Simulation summary

Crystal, Case, Functional, Remark, Ground-state QTAIM charge of C [e], "net Bader charge of the core-ionized carbon atom, core-hole charge included [e]", Change in adsorbate Bader electron population from the ground state to the core-hole state (overestimates electron transfer)
non-crystalline SiO₂ carrying 4.1 Si-CH₃ terminations per nm² of surface, "C atom (in C6H10; bonded to 2 C, and to Si of the surface) of reacted 3-hexyne (turned into C7H13 (with CH3 from the slab, on Si)), coverage 0.69 × 10¹⁴ cm⁻²", r2SCAN on r2SCAN+rVV10 geometries, "one small patch, and a learned potential made the glass; other products may be lower", -0.84, -1.48, 0.41